Simulation summary

r2SCAN+rVV10 predicts that a 4-atom Au cluster on Ru(0001), with a full layer of H in fcc hollows (unreacted adsorbed state) (remark: this method missed its lab check) has an energy of the heaped or upright form less the flat-lying form of -0.44 eV. rev-vdW-DF2 predicts that Ru_5 cluster on 1L-MoSe2 (unreacted adsorbed state) (remark: the same calculation in r2SCAN+rVV10 missed its lab check; the flat form isn't level) has an energy of the heaped or upright form less the flat-lying form of -1.32 eV.